Task: estimate the r2SCAN result for LiAl(CN2)2 (Pbcn).
Answer: electron occupation of the 3p subshell per aluminum atom 1.0, mean energy of the filled aluminum 3p states measured from the valence band edge -6.05 eV, electron occupation of the 2p subshell per carbon atom 1.9, mean energy of the filled carbon 2p states measured from the valence band edge -5.03 eV, electron occupation of the 2p subshell per nitrogen atom 4.1 and mean energy of the filled nitrogen 2p states measured from the valence band edge -3.74 eV

Q: What does r2SCAN give for Sc<sub>8</sub>Ti (I4/mmm)?
A: The DOS(E<sub>F</sub>) is 1.05 per eV per atom.

Q: What does r2SCAN give for Zr<sub>2</sub>CoSi (Pmc2<sub>1</sub>)?
A: The ΔH<sub>f</sub> is -0.63 eV atom⁻¹.

Task: estimate the HSE06 result for K<sub>5</sub>NaI<sub>6</sub> (C2/m).
Answer: computed minimum vertical gap between the valence and conduction bands 4.92 eV, computed band gap with SOC 4.58 eV and computed lowest direct energy gap with spin–orbit effects 4.58 eV

Q: What does r2SCAN+rVV10 give for BaCaMgSbAs (Cmc2<sub>1</sub>)?
A: The Ca quadrupolar coupling constant C<sub>Q</sub> (absolute value) is 1.47 MHz, the Ca NQR frequency ν<sub>NQR</sub> (highest line) is 0.301 MHz, the electric field gradient V<sub>zz</sub> at Mg is 0.78 ×10²¹ V/m², the EFG asymmetry parameter η at the Mg site is 0.48, the Mg quadrupolar coupling constant C<sub>Q</sub> (absolute value) is 3.75 MHz and the Mg NQR frequency ν<sub>NQR</sub> (highest line) is 1.08 MHz.

Task: estimate the r2SCAN result for Ag<sub>3</sub>Au<sub>2</sub>In<sub>2</sub> (C2/m) (remark: metallic, and in good metals electrons carry most of the heat).
Answer: Pugh's ductility index (B/G) 4.91, longitudinal elastic wave velocity (v<sub>l</sub>) 3.16 km s⁻¹, transverse speed of sound 1.26 km s⁻¹, average sound speed v<sub>avg</sub> 1.43 km s⁻¹, Debye characteristic temperature 160 K and minimal lattice thermal conductivity (k<sub>min</sub>) 0.45 W m-1 K-1

Q: What does r2SCAN give for KCeBe<sub>2</sub>H<sub>8</sub> (R-3m)?
A: The energy offset ΔE to the next same-spin valence band is 2.28 eV.

Q: What does r2SCAN give for TmNiGa (Pnma)?
A: The ΔH<sub>f</sub> is -0.70 eV atom⁻¹.

Q: What does r2SCAN give for Mg<sub>4</sub>Pd<sub>2</sub>Sn<sub>3</sub> (C2/m)?
A: The elastic stiffness constant C<sub>44</sub> is 29.3 GPa, the elastic stiffness constant C<sub>55</sub> is 25.0 GPa, the elastic stiffness constant C<sub>66</sub> is 27.3 GPa, the elastic stiffness constant C<sub>15</sub> is 0.3 GPa, the elastic stiffness constant C<sub>25</sub> is -1.5 GPa and the elastic stiffness constant C<sub>35</sub> is -3.6 GPa.

Q: What does r2SCAN give for URuGa (P-62m)?
A: The average interband ε₂ between 800 and 2500 nm is 49.

Q: What does r2SCAN give for Ta<sub>6</sub>Nb<sub>3</sub>Mo (P2<sub>1</sub>/m)?
A: The ⟨q<sub>Bader</sub>⟩(Ta) is 0.04 e, the ⟨q<sub>Bader</sub>⟩(Nb) is 0.13 e and the ⟨q<sub>Bader</sub>⟩(Mo) is -0.65 e.

Q: What does r2SCAN+U give for Rb<sub>3</sub>CrF<sub>7</sub> (P4/mbm)?
A: The c-axis electron effective mass is 8.9 m0.

Task: estimate the HSE06 result for Cu2AuAsSe4 (I-42m).
Answer: computed band gap 0.00 eV

Q: What does r2SCAN give for FeCo<sub>14</sub>Ni (Amm2)?
A: The computed band gap is 0.00 eV.

Q: What does r2SCAN+rVV10 give for Na<sub>3</sub>Pm<sub>3</sub>HfS<sub>8</sub> (R-3m)?
A: The cell volume per atom is 24.4 Å3/atom.

Q: What does r2SCAN give for Ni2SnBi (Pmmn)?
A: The Ni-3d N(E<sub>F</sub>) per eV per Ni atom is 0.63, the Sn-5s N(E<sub>F</sub>) per eV per Sn atom is 0.071, the Sn-5p N(E<sub>F</sub>) per eV per Sn atom is 0.32, the Bi-6s N(E<sub>F</sub>) per eV per Bi atom is 0.061 and the Bi-6p N(E<sub>F</sub>) per eV per Bi atom is 0.41.